Relaxed structures from a DFT study of BCl3 adsorbed on bare IrO2(110)

They can include metastable forms and reference structures, such as a clean host or a free molecule. Learned potentials proposed many of the starting structures, and made any amorphous part.

A slab (BCl3Ir36O72), relaxed in r2SCAN+rVV10 with the first 36 atoms held:
112
Lattice="11.395 0 0 -4.3741 10.5221 0 0 0 30" pbc="T T F"
O 0 0 5
O 8.767 1.754 5
O 6.139 3.507 5
O 3.51 5.261 5
O 0.882 7.015 5
O -1.746 8.768 5
O 2.398 0.747 6.21
Ir 4.383 0.877 6.21
Ir 10.081 0.877 6.21
O 6.369 1.006 6.21
O -0.23 2.501 6.21
Ir 1.755 2.631 6.21
Ir 7.453 2.631 6.21
O 3.741 2.76 6.21
O 8.537 4.255 6.21
Ir -0.873 4.384 6.21
Ir 4.824 4.384 6.21
O 1.113 4.513 6.21
O 5.908 6.008 6.21
Ir 2.196 6.138 6.21
Ir 7.894 6.138 6.21
O -1.516 6.267 6.21
O 3.28 7.762 6.21
Ir -0.432 7.891 6.21
Ir 5.266 7.891 6.21
O 7.251 8.021 6.21
O 0.652 9.516 6.21
Ir -3.06 9.645 6.21
Ir 2.638 9.645 6.21
O 4.623 9.774 6.21
O 0 0 7.419
O 8.767 1.754 7.419
O 6.139 3.507 7.419
O 3.51 5.261 7.419
O 0.882 7.015 7.419
O -1.746 8.768 7.419
O 4.303 0.75 8.127
O 1.668 2.518 8.13
O -0.992 4.205 8.125
O 7.824 6.013 8.13
O 5.178 7.766 8.127
O 2.52 9.469 8.126
O 6.761 1.576 9.317
Ir 3.042 1.718 9.337
O 4.131 3.341 9.31
Ir 0.403 3.477 9.35
O 1.494 5.096 9.31
Ir 9.196 5.214 9.349
O -1.123 6.842 9.31
Ir 6.558 6.975 9.336
O 7.639 8.604 9.311
Ir 3.918 8.729 9.345
O 5 10.354 9.317
Ir 1.301 10.475 9.345
O 1.959 0.093 9.409
Ir 8.741 1.714 9.378
O -0.671 1.844 9.411
Ir 6.119 3.465 9.363
O 8.101 3.595 9.411
Ir 3.486 5.22 9.367
O 5.474 5.351 9.409
Ir 0.858 6.978 9.367
O 2.845 7.099 9.405
Ir -1.773 8.729 9.367
O 0.208 8.858 9.405
Ir 6.99 10.487 9.363
O 4.429 0.958 10.549
O 5.324 7.965 10.547
O 1.805 2.704 10.556
O -0.891 4.355 10.579
O 7.945 6.212 10.556
O 2.603 9.594 10.573
O 6.092 3.456 11.319
O 3.456 5.19 11.321
O 0.836 6.943 11.321
O -1.787 8.691 11.322
O 6.994 10.459 11.32
O 8.716 1.677 11.354
Ir 5.222 7.795 12.449
Ir 4.317 0.797 12.452
Ir 10.076 0.755 12.54
O 6.295 0.952 12.524
O -0.278 2.408 12.546
Ir 1.689 2.555 12.463
Ir 7.348 2.584 12.54
O 8.472 4.178 12.546
O 1.062 4.442 12.548
Ir 7.855 6.048 12.462
O -1.558 6.193 12.547
O 3.246 7.681 12.542
O 0.597 9.452 12.546
Ir 2.606 9.59 12.531
O 4.605 9.68 12.515
O 2.339 0.672 12.556
O 3.673 2.684 12.576
Ir -0.925 4.302 12.577
Ir 4.753 4.31 12.558
O 5.865 5.923 12.556
Ir 2.144 6.067 12.554
Ir -0.473 7.815 12.554
O 7.21 7.928 12.575
Ir -3.099 9.55 12.558
O 6.057 3.426 13.723
O 3.461 5.201 13.718
O 0.861 6.979 13.714
O -1.78 8.698 13.718
O 6.976 10.412 13.722
O 8.65 1.562 13.891
Cl -0.937 4.283 14.848
Cl 2.821 9.9 14.884
B 8.12 1.01 14.976
Cl 8.15 1.659 16.57

A slab (BCl3Ir36O72), relaxed in r2SCAN+rVV10 with the first 36 atoms held:
112
Lattice="11.395 0 0 -4.3741 10.5221 0 0 0 30" pbc="T T F"
O 0 0 5
O 8.767 1.754 5
O 6.139 3.507 5
O 3.51 5.261 5
O 0.882 7.015 5
O -1.746 8.768 5
O 2.398 0.747 6.21
Ir 4.383 0.877 6.21
Ir 10.081 0.877 6.21
O 6.369 1.006 6.21
O -0.23 2.501 6.21
Ir 1.755 2.631 6.21
Ir 7.453 2.631 6.21
O 3.741 2.76 6.21
O 8.537 4.255 6.21
Ir -0.873 4.384 6.21
Ir 4.824 4.384 6.21
O 1.113 4.513 6.21
O 5.908 6.008 6.21
Ir 2.196 6.138 6.21
Ir 7.894 6.138 6.21
O -1.516 6.267 6.21
O 3.28 7.762 6.21
Ir -0.432 7.891 6.21
Ir 5.266 7.891 6.21
O 7.251 8.021 6.21
O 0.652 9.516 6.21
Ir -3.06 9.645 6.21
Ir 2.638 9.645 6.21
O 4.623 9.774 6.21
O 0 0 7.419
O 8.767 1.754 7.419
O 6.139 3.507 7.419
O 3.51 5.261 7.419
O 0.882 7.015 7.419
O -1.746 8.768 7.419
O 4.233 0.652 8.12
O 1.619 2.444 8.126
O -1.003 4.203 8.132
O 7.776 5.947 8.132
O 5.146 7.694 8.126
O 2.488 9.419 8.12
O 6.737 1.558 9.262
Ir 3.025 1.687 9.331
O 4.11 3.311 9.265
Ir 0.387 3.448 9.348
O 1.474 5.066 9.286
O -1.152 6.812 9.298
Ir 6.546 6.942 9.348
O 7.622 8.566 9.285
Ir 3.907 8.702 9.331
O 4.991 10.328 9.265
Ir 1.279 10.455 9.334
O 1.939 0.059 9.448
Ir 8.721 1.685 9.36
O -0.689 1.814 9.427
Ir 6.094 3.438 9.36
O 8.079 3.569 9.424
Ir 3.462 5.19 9.363
Ir 9.164 5.196 9.361
O 5.45 5.322 9.427
Ir 0.831 6.943 9.377
O 2.821 7.075 9.448
Ir -1.792 8.694 9.377
Ir 6.974 10.45 9.363
O 0.193 8.828 9.452
O 4.45 0.983 10.543
O 1.814 2.718 10.545
O 5.324 7.98 10.545
O 2.711 9.748 10.543
O -0.876 4.393 10.591
O 7.904 6.138 10.591
O 8.654 1.592 11.308
O 6.032 3.342 11.308
O 3.395 5.088 11.308
O 0.755 6.846 11.333
O -1.852 8.586 11.333
O 6.905 10.348 11.308
Ir 4.279 0.73 12.443
O -0.327 2.324 12.394
Ir 1.653 2.474 12.437
O 5.781 5.852 12.394
Ir 5.16 7.737 12.437
O 0.57 9.394 12.445
Ir 2.542 9.493 12.443
O 2.296 0.6 12.466
Ir 9.973 0.718 12.532
Ir 7.348 2.473 12.539
O 8.424 4.086 12.464
Ir 4.719 4.223 12.532
Ir 2.1 5.984 12.542
O 3.184 7.612 12.466
Ir -3.165 9.497 12.542
O 6.267 0.853 12.589
O 3.631 2.607 12.613
Ir -0.974 4.187 12.554
O 1.02 4.351 12.622
Ir 7.751 5.969 12.554
Ir -0.494 7.799 12.587
O 7.137 7.873 12.622
O 4.525 9.615 12.613
O -1.609 6.126 13.165
O 8.673 1.607 13.697
O 6.04 3.364 13.697
O 3.453 5.162 13.699
O 0.897 6.979 13.716
O -1.785 8.769 13.716
O 6.951 10.432 13.699
B -1.737 5.936 14.666
Cl -1.085 4.125 14.892
Cl 7.736 5.843 14.892
Cl -1.043 6.976 15.897

A slab (BCl3Ir36O72), relaxed in r2SCAN+rVV10 with the first 36 atoms held:
112
Lattice="11.395 0 0 -4.3741 10.5221 0 0 0 30" pbc="T T F"
O 0 0 5
O 8.767 1.754 5
O 6.139 3.507 5
O 3.51 5.261 5
O 0.882 7.015 5
O -1.746 8.768 5
O 2.398 0.747 6.21
Ir 4.383 0.877 6.21
Ir 10.081 0.877 6.21
O 6.369 1.006 6.21
O -0.23 2.501 6.21
Ir 1.755 2.631 6.21
Ir 7.453 2.631 6.21
O 3.741 2.76 6.21
O 8.537 4.255 6.21
Ir -0.873 4.384 6.21
Ir 4.824 4.384 6.21
O 1.113 4.513 6.21
O 5.908 6.008 6.21
Ir 2.196 6.138 6.21
Ir 7.894 6.138 6.21
O -1.516 6.267 6.21
O 3.28 7.762 6.21
Ir -0.432 7.891 6.21
Ir 5.266 7.891 6.21
O 7.251 8.021 6.21
O 0.652 9.516 6.21
Ir -3.06 9.645 6.21
Ir 2.638 9.645 6.21
O 4.623 9.774 6.21
O 0 0 7.419
O 8.767 1.754 7.419
O 6.139 3.507 7.419
O 3.51 5.261 7.419
O 0.882 7.015 7.419
O -1.746 8.768 7.419
O 4.26 0.692 8.124
O 1.655 2.479 8.13
O -1.01 4.18 8.126
O 7.765 5.932 8.125
O 5.141 7.707 8.125
O 2.532 9.495 8.13
O 6.735 1.561 9.287
Ir 3.035 1.686 9.343
O 4.113 3.312 9.286
Ir 0.395 3.447 9.344
O 1.478 5.073 9.292
Ir 9.168 5.197 9.346
O -1.14 6.82 9.288
Ir 6.542 6.95 9.337
O 7.626 8.576 9.278
Ir 3.909 8.713 9.342
O 4.994 10.332 9.285
Ir 1.278 10.466 9.346
O 1.942 0.064 9.417
Ir 8.723 1.689 9.369
O -0.685 1.819 9.436
Ir 6.096 3.444 9.366
O 8.081 3.572 9.443
Ir 3.462 5.199 9.361
O 5.452 5.328 9.44
Ir 0.841 6.952 9.378
O 2.826 7.085 9.428
Ir -1.782 8.7 9.356
O 0.202 8.833 9.416
Ir 6.979 10.457 9.364
O 5.327 7.976 10.543
O 4.36 0.839 10.56
O 1.795 2.695 10.558
O -0.822 4.457 10.57
O 7.953 6.224 10.562
O 2.643 9.665 10.568
O 8.675 1.612 11.321
O 6.051 3.358 11.314
O 3.411 5.098 11.314
O -1.856 8.616 11.311
O 6.923 10.387 11.314
O 0.787 6.875 11.353
O 3.216 7.603 12.436
Ir 5.183 7.746 12.438
O 2.291 0.613 12.455
Ir 4.282 0.748 12.541
O -0.321 2.361 12.53
Ir 1.662 2.49 12.459
O 3.648 2.628 12.55
O 8.45 4.108 12.52
Ir -0.96 4.242 12.481
Ir 4.747 4.234 12.545
O 5.825 5.866 12.507
Ir 2.162 5.977 12.538
Ir 7.806 5.987 12.468
Ir -0.577 7.791 12.539
O 0.535 9.387 12.457
Ir -3.167 9.515 12.545
Ir 2.538 9.485 12.511
Ir 9.983 0.734 12.55
O 6.273 0.864 12.573
Ir 7.359 2.479 12.551
O -1.61 6.128 12.639
O 7.158 7.879 12.605
O 4.536 9.626 12.579
O 1.033 4.372 12.651
O 8.683 1.625 13.718
O 6.078 3.406 13.704
O 3.473 5.156 13.713
O -1.867 8.643 13.707
O 6.939 10.402 13.71
O 0.853 6.952 13.891
Cl 4.133 0.72 14.813
Cl 2.4 9.06 14.866
B 1.132 7.714 14.951
Cl 0.378 7.565 16.495

A slab (BCl3Ir36O72), relaxed in rev-vdW-DF2 with the first 36 atoms held:
112
Lattice="11.4679 0 0 -4.4021 10.5894 0 0 0 30.192" pbc="T T F"
O 0 0 5.032
O 8.823 1.765 5.032
O 6.178 3.529 5.032
O 3.533 5.295 5.032
O 0.888 7.06 5.032
O -1.757 8.824 5.032
O 2.413 0.752 6.25
Ir 4.411 0.883 6.25
Ir 10.146 0.883 6.25
O 6.41 1.012 6.25
O -0.232 2.517 6.25
Ir 1.766 2.648 6.25
Ir 7.501 2.648 6.25
O 3.765 2.778 6.25
O 8.592 4.282 6.25
Ir -0.879 4.412 6.25
Ir 4.855 4.412 6.25
O 1.12 4.542 6.25
O 5.946 6.046 6.25
Ir 2.21 6.177 6.25
Ir 7.944 6.177 6.25
O -1.526 6.307 6.25
O 3.301 7.812 6.25
Ir -0.435 7.941 6.25
Ir 5.3 7.941 6.25
O 7.297 8.072 6.25
O 0.656 9.577 6.25
Ir -3.08 9.707 6.25
Ir 2.655 9.707 6.25
O 4.653 9.837 6.25
O 0 0 7.467
O 8.823 1.765 7.467
O 6.178 3.529 7.467
O 3.533 5.295 7.467
O 0.888 7.06 7.467
O -1.757 8.824 7.467
O 4.24 0.628 8.185
O 1.595 2.414 8.193
O -1.049 4.176 8.205
O 7.791 5.929 8.205
O 5.151 7.694 8.193
O 2.485 9.45 8.185
O 6.77 1.553 9.309
O 4.125 3.317 9.311
O 1.472 5.082 9.334
O -1.17 6.84 9.348
O 7.661 8.604 9.333
O 5.013 10.377 9.311
Ir 3.033 1.681 9.398
Ir 8.766 1.68 9.422
Ir 6.122 3.444 9.422
Ir 0.38 3.453 9.418
Ir 3.473 5.208 9.426
Ir 9.212 5.213 9.434
Ir 0.826 6.972 9.439
Ir 6.575 6.971 9.418
Ir -1.814 8.734 9.439
Ir 3.922 8.741 9.398
Ir 1.276 10.506 9.4
Ir 7.009 10.501 9.426
O 1.941 0.042 9.53
O -0.705 1.807 9.511
O 8.118 3.573 9.508
O 5.472 5.338 9.511
O 2.827 7.104 9.53
O 0.184 8.868 9.533
O 4.472 0.978 10.614
O 1.827 2.731 10.617
O 5.353 8.03 10.617
O 2.72 9.8 10.614
O -0.879 4.42 10.673
O 7.951 6.18 10.673
O 8.693 1.574 11.384
O 6.052 3.337 11.384
O 3.398 5.098 11.385
O 0.746 6.87 11.41
O -1.878 8.62 11.41
O 6.935 10.389 11.385
Ir 4.289 0.706 12.542
O -0.34 2.31 12.497
Ir 1.648 2.459 12.531
O 8.461 4.088 12.545
O 5.796 5.868 12.497
Ir 5.17 7.76 12.531
Ir 2.538 9.527 12.542
O 2.298 0.58 12.584
Ir 10.019 0.693 12.617
Ir 7.376 2.46 12.622
Ir -0.997 4.185 12.64
Ir 4.729 4.222 12.617
Ir 2.094 5.995 12.63
Ir 7.78 5.981 12.64
O 3.187 7.639 12.584
O 0.559 9.431 12.572
Ir -3.204 9.53 12.63
O 6.287 0.829 12.693
O 3.634 2.591 12.715
O 1.009 4.344 12.721
Ir -0.515 7.822 12.673
O 7.158 7.893 12.721
O 4.531 9.646 12.715
O -1.64 6.134 13.247
O 8.711 1.594 13.788
O 6.064 3.36 13.788
O 3.455 5.164 13.794
O 0.877 6.99 13.81
O -1.818 8.788 13.81
O 6.975 10.468 13.794
B -1.769 5.942 14.764
Cl -1.115 4.129 14.989
Cl 7.773 5.849 14.989
Cl -1.071 6.989 15.995

A slab (BCl3Ir36O72), relaxed in vdW-DF2 with the first 36 atoms held:
112
Lattice="11.7722 0 0 -4.5189 10.8703 0 0 0 30.993" pbc="T T F"
O 0 0 5.166
O 9.057 1.812 5.166
O 6.342 3.623 5.166
O 3.626 5.435 5.166
O 0.911 7.247 5.166
O -1.804 9.058 5.166
O 2.477 0.772 6.416
Ir 4.528 0.906 6.416
Ir 10.415 0.906 6.416
O 6.58 1.039 6.416
O -0.238 2.584 6.416
Ir 1.813 2.718 6.416
Ir 7.7 2.718 6.416
O 3.865 2.851 6.416
O 8.82 4.396 6.416
Ir -0.902 4.529 6.416
Ir 4.984 4.529 6.416
O 1.15 4.662 6.416
O 6.104 6.207 6.416
Ir 2.269 6.341 6.416
Ir 8.155 6.341 6.416
O -1.566 6.474 6.416
O 3.389 8.019 6.416
Ir -0.446 8.152 6.416
Ir 5.44 8.152 6.416
O 7.491 8.287 6.416
O 0.674 9.831 6.416
Ir -3.161 9.964 6.416
Ir 2.725 9.964 6.416
O 4.776 10.098 6.416
O 0 0 7.665
O 9.057 1.812 7.665
O 6.342 3.623 7.665
O 3.626 5.435 7.665
O 0.911 7.247 7.665
O -1.804 9.058 7.665
O 4.377 0.681 8.408
O 1.661 2.513 8.417
O -1.053 4.323 8.433
O 8.022 6.122 8.433
O 5.31 7.933 8.417
O 2.575 9.737 8.408
O 6.959 1.608 9.579
O 4.244 3.419 9.581
O 1.521 5.232 9.604
O -1.19 7.037 9.62
O 7.875 8.847 9.603
O 5.155 10.666 9.581
Ir 3.124 1.742 9.656
Ir 9.01 1.74 9.677
Ir 0.4 3.563 9.678
Ir 6.295 3.552 9.677
Ir 3.576 5.362 9.681
Ir 9.468 5.369 9.698
Ir 0.859 7.174 9.695
Ir 6.763 7.172 9.678
Ir -1.851 8.983 9.695
Ir 4.037 8.989 9.656
Ir 1.321 10.802 9.657
Ir 7.206 10.797 9.681
O 2.004 0.062 9.772
O -0.712 1.874 9.755
O 8.345 3.686 9.753
O 5.63 5.497 9.755
O 2.914 7.31 9.772
O 0.201 9.122 9.775
O 4.586 0.998 10.909
O 1.872 2.798 10.912
O 5.492 8.238 10.912
O 2.788 10.054 10.909
O -0.894 4.548 10.971
O 8.169 6.355 10.971
O 8.946 1.647 11.692
O 6.233 3.458 11.692
O 3.51 5.267 11.694
O 0.789 7.087 11.722
O -1.903 8.884 11.722
O 7.142 10.698 11.694
O 2.383 0.633 12.945
Ir 4.428 0.764 12.893
O -0.323 2.404 12.857
Ir 1.719 2.561 12.881
O 8.708 4.23 12.899
O 5.97 6.06 12.857
O 3.297 7.879 12.945
Ir 5.331 8.006 12.881
O 0.6 9.721 12.93
Ir 2.632 9.818 12.893
Ir 10.309 0.747 12.968
O 6.479 0.889 13.047
Ir 7.596 2.562 12.971
Ir -0.998 4.324 12.992
Ir 4.879 4.37 12.968
Ir 2.175 6.191 12.983
Ir 8.002 6.174 12.992
Ir -0.498 8.076 13.028
Ir -3.264 9.82 12.983
O 3.757 2.697 13.07
O 1.062 4.494 13.076
O 7.369 8.14 13.076
O 4.676 9.94 13.07
O -1.66 6.333 13.654
O 8.966 1.672 14.161
O 6.249 3.485 14.161
O 3.568 5.332 14.168
O 0.928 7.21 14.185
O -1.845 9.059 14.185
O 7.18 10.778 14.168
B -1.786 6.144 15.163
Cl -1.124 4.29 15.417
Cl 8.02 6.043 15.417
Cl -1.083 7.199 16.404

A slab (BCl3Ir36O72), relaxed in rev-vdW-DF2 with the first 36 atoms held:
112
Lattice="11.4679 0 0 -4.4021 10.5894 0 0 0 30.192" pbc="T T F"
O 0 0 5.032
O 8.823 1.765 5.032
O 6.178 3.529 5.032
O 3.533 5.295 5.032
O 0.888 7.06 5.032
O -1.757 8.824 5.032
O 2.413 0.752 6.25
Ir 4.411 0.883 6.25
Ir 10.146 0.883 6.25
O 6.41 1.012 6.25
O -0.232 2.517 6.25
Ir 1.766 2.648 6.25
Ir 7.501 2.648 6.25
O 3.765 2.778 6.25
O 8.592 4.282 6.25
Ir -0.879 4.412 6.25
Ir 4.855 4.412 6.25
O 1.12 4.542 6.25
O 5.946 6.046 6.25
Ir 2.21 6.177 6.25
Ir 7.944 6.177 6.25
O -1.526 6.307 6.25
O 3.301 7.812 6.25
Ir -0.435 7.941 6.25
Ir 5.3 7.941 6.25
O 7.297 8.072 6.25
O 0.656 9.577 6.25
Ir -3.08 9.707 6.25
Ir 2.655 9.707 6.25
O 4.653 9.837 6.25
O 0 0 7.467
O 8.823 1.765 7.467
O 6.178 3.529 7.467
O 3.533 5.295 7.467
O 0.888 7.06 7.467
O -1.757 8.824 7.467
O 4.276 0.668 8.194
O 1.62 2.452 8.197
O -1.039 4.171 8.194
O 7.821 5.966 8.197
O 5.153 7.733 8.194
O 2.497 9.47 8.193
O 4.137 3.332 9.343
O 1.483 5.098 9.345
O -1.151 6.856 9.345
O 7.667 8.629 9.343
O 6.783 1.557 9.351
Ir 3.041 1.697 9.404
Ir 8.776 1.695 9.441
Ir 0.388 3.469 9.418
Ir 6.138 3.457 9.425
Ir 3.488 5.224 9.43
Ir 9.233 5.219 9.418
Ir 0.843 6.992 9.429
Ir 6.579 6.989 9.404
Ir -1.805 8.755 9.43
Ir 3.925 8.753 9.413
O 5.012 10.391 9.351
Ir 1.286 10.514 9.413
Ir 7.015 10.525 9.425
O 1.95 0.062 9.506
O -0.697 1.825 9.507
O 8.131 3.587 9.507
O 5.487 5.354 9.506
O 2.841 7.113 9.5
O 0.188 8.884 9.5
O 4.459 0.969 10.619
O 1.819 2.723 10.628
O 7.994 6.255 10.627
O 5.362 8.019 10.618
O -0.909 4.365 10.66
O 2.616 9.65 10.65
O 8.735 1.632 11.429
O 6.095 3.426 11.398
O 3.444 5.171 11.398
O 0.804 6.933 11.397
O -1.836 8.694 11.398
O 7.003 10.473 11.398
Ir 4.304 0.747 12.545
Ir 5.217 7.789 12.544
Ir 10.103 0.706 12.624
O 6.292 0.902 12.624
O -0.312 2.369 12.64
Ir 1.663 2.514 12.556
Ir 7.356 2.542 12.624
O 8.487 4.151 12.64
Ir 4.745 4.281 12.645
Ir 7.863 6.03 12.556
Ir 2.12 6.051 12.638
O 3.233 7.68 12.636
Ir -0.515 7.81 12.638
O 0.563 9.462 12.638
Ir -3.158 9.554 12.645
Ir 2.584 9.599 12.619
O 4.598 9.684 12.62
O 2.319 0.625 12.661
O 3.655 2.641 12.688
Ir -0.969 4.275 12.67
O 1.031 4.411 12.651
O 5.866 5.91 12.661
O -1.611 6.175 12.652
O 7.214 7.918 12.688
O 6.059 3.393 13.817
O 3.447 5.183 13.811
O 0.829 6.97 13.807
O -1.826 8.702 13.811
O 6.985 10.425 13.816
O 8.664 1.521 13.981
Cl -0.985 4.251 14.95
Cl 2.797 9.912 14.984
B 8.21 0.911 15.081
Cl 8.442 1.439 16.711

A slab (BCl3Ir36O72), relaxed in vdW-DF2 with the first 36 atoms held:
112
Lattice="11.7722 0 0 -4.5189 10.8703 0 0 0 30.993" pbc="T T F"
O 0 0 5.166
O 9.057 1.812 5.166
O 6.342 3.623 5.166
O 3.626 5.435 5.166
O 0.911 7.247 5.166
O -1.804 9.058 5.166
O 2.477 0.772 6.416
Ir 4.528 0.906 6.416
Ir 10.415 0.906 6.416
O 6.58 1.039 6.416
O -0.238 2.584 6.416
Ir 1.813 2.718 6.416
Ir 7.7 2.718 6.416
O 3.865 2.851 6.416
O 8.82 4.396 6.416
Ir -0.902 4.529 6.416
Ir 4.984 4.529 6.416
O 1.15 4.662 6.416
O 6.104 6.207 6.416
Ir 2.269 6.341 6.416
Ir 8.155 6.341 6.416
O -1.566 6.474 6.416
O 3.389 8.019 6.416
Ir -0.446 8.152 6.416
Ir 5.44 8.152 6.416
O 7.491 8.287 6.416
O 0.674 9.831 6.416
Ir -3.161 9.964 6.416
Ir 2.725 9.964 6.416
O 4.776 10.098 6.416
O 0 0 7.665
O 9.057 1.812 7.665
O 6.342 3.623 7.665
O 3.626 5.435 7.665
O 0.911 7.247 7.665
O -1.804 9.058 7.665
O 4.416 0.725 8.418
O 1.689 2.555 8.421
O -1.038 4.325 8.42
O 8.053 6.164 8.421
O 5.316 7.979 8.417
O 2.593 9.767 8.42
O 6.975 1.616 9.626
O 4.257 3.437 9.615
O 1.533 5.251 9.617
O -1.17 7.055 9.617
O 7.881 8.874 9.615
O 5.157 10.684 9.626
O 2.015 0.084 9.745
Ir 3.133 1.761 9.662
Ir 9.022 1.759 9.7
O -0.702 1.895 9.748
Ir 0.409 3.582 9.679
Ir 6.314 3.568 9.678
O 8.361 3.702 9.748
Ir 3.593 5.381 9.685
Ir 9.492 5.376 9.679
O 5.646 5.516 9.744
Ir 0.878 7.197 9.685
Ir 6.765 7.192 9.662
O 2.93 7.323 9.74
Ir -1.84 9.007 9.685
Ir 4.042 9.006 9.674
O 0.207 9.14 9.74
Ir 1.334 10.813 9.674
Ir 7.213 10.823 9.678
O 4.567 0.983 10.915
O 1.862 2.788 10.923
O 8.202 6.413 10.923
O 5.497 8.218 10.914
O 2.694 9.919 10.948
O -0.925 4.495 10.956
O 8.993 1.715 11.745
O 6.281 3.555 11.706
O 3.559 5.347 11.707
O 0.851 7.156 11.706
O -1.859 8.962 11.707
O 7.214 10.787 11.706
Ir 4.445 0.808 12.894
Ir 1.734 2.621 12.906
Ir 8.097 6.231 12.906
Ir 5.382 8.037 12.894
O 2.409 0.68 13.022
Ir 10.405 0.76 12.972
O 6.483 0.97 12.97
O -0.29 2.467 13.002
Ir 7.569 2.654 12.972
O 3.778 2.752 13.04
O 8.732 4.303 13.002
Ir -0.97 4.426 13.026
Ir 4.894 4.437 12.997
O 1.084 4.567 13.002
O 6.045 6.109 13.022
Ir 2.201 6.251 12.989
O -1.629 6.378 13.002
O 3.344 7.924 13.001
Ir -0.503 8.055 12.989
O 7.433 8.169 13.04
Ir -3.212 9.846 12.997
O 0.603 9.753 13.002
Ir 2.679 9.895 12.964
O 4.749 9.982 12.97
O 6.241 3.522 14.189
O 3.56 5.356 14.185
O 0.872 7.188 14.18
O -1.851 8.967 14.185
O 7.199 10.738 14.189
O 8.914 1.597 14.388
Cl -0.98 4.412 15.364
Cl 2.927 10.265 15.432
B 8.507 0.998 15.505
Cl 8.821 1.497 17.143
